Simulation summary

| crystal | symmetry | functional | result |
|---|---|---|---|
| Ca2Zn3Ge | No. 26 | r2SCAN+rVV10 | density 4.79 g/cm³; energy above competing phases 14 meV/atom; cohesive energy 2.71 eV/atom; states at Fermi level 0.32 per eV per atom |
| Al2GeTe | I-42d | r2SCAN+rVV10 | energy of formation -0.25 eV per atom |